SnPt3S4Se4 in P3m1, #156, Va_Sn^0, calculated in a cell of 48 atoms
functional: r2SCAN+D3(BJ)
average outward movement of the atoms coordinating the defect site: 0.001 Å
maximum change in position of a host atom: 0.462 Å

Nb2WMoSi8 in Cmm2, neutral Si vacancy (next to 4 Nb, 5 Si and 1 W), 36-atom cell
functional: r2SCAN
average outward movement of the atoms coordinating the defect site: 0.025 Å
maximum change in position of a host atom: 0.096 Å

tin lead sulfide SnPbS2 in Pmmm, #47, Va_S^0 (next to 6 Sn), calculated in a cell of 24 atoms
functional: r2SCAN
average outward movement of the atoms coordinating the defect site: -0.064 Å
maximum change in position of a host atom: 0.133 Å

ordered PtSSe0.5Te0.5 in Cm, #8, Va_S^0 (site 2 of 4), calculated in a cell of 36 atoms
functional: r2SCAN+D3(BJ)
average outward movement of the atoms coordinating the defect site: 0.006 Å
maximum change in position of a host atom: 0.073 Å

Hf2TiS2Se4 in P-3m1, #164, Va_S^0, calculated in a cell of 36 atoms
functional: r2SCAN+D3(BJ)
average outward movement of the atoms coordinating the defect site: 0.306 Å
maximum change in position of a host atom: 0.320 Å

barium gold oxide Ba5Au2O8 in I4/mmm, #139, Va_O^0, calculated in a cell of 30 atoms
functional: r2SCAN
average outward movement of the atoms coordinating the defect site: -0.161 Å
maximum change in position of a host atom: 0.428 Å

Y2RuNi3Ga4 intermetallic in P-4m2, #115, Va_Ga^0 (site 1 of 3), calculated in a cell of 30 atoms
functional: r2SCAN
average outward movement of the atoms coordinating the defect site: -0.767 Å
maximum change in position of a host atom: 0.770 Å

Sc3Zr3FeBi2 intermetallic in P-62m, #189, Va_Sc^0, calculated in a cell of 27 atoms
functional: r2SCAN
average outward movement of the atoms coordinating the defect site: -0.025 Å
maximum change in position of a host atom: 0.411 Å

TiNbMo6 intermetallic in Amm2, #38, Va_Mo^0 (site 1 of 4), calculated in a cell of 32 atoms
functional: r2SCAN
average outward movement of the atoms coordinating the defect site: -0.031 Å
maximum change in position of a host atom: 0.052 Å

ScZnIn2 intermetallic in Cmcm, #63, Va_In^0, calculated in a cell of 32 atoms
functional: r2SCAN
average outward movement of the atoms coordinating the defect site: -0.066 Å
maximum change in position of a host atom: 0.181 Å

Ag4Cu3 intermetallic in R-3m, #166, Va_Ag^0 (next to 9 Ag and 3 Cu), calculated in a cell of 28 atoms
functional: r2SCAN
average outward movement of the atoms coordinating the defect site: -0.027 Å
maximum change in position of a host atom: 0.059 Å